Computed values

At the r2SCAN+rVV10 level, the reaction Ru(EtCp)2 → Ru(EtCp)* + EtCp* (Ru(EtCp)2 = bis(ethylcyclopentadienyl)ruthenium) on clean amorphous HfO2 (A = 1.19 nm² per cell) (remark: one patch of a glass that a learned potential made) shows a net Bader charge of the reacting O atom at the TS of -1.30 e, a net Bader charge of the reacting Hf atom at the TS of 2.66 e and a net Bader charge of the reacting Ru atom at the TS of 0.72 e.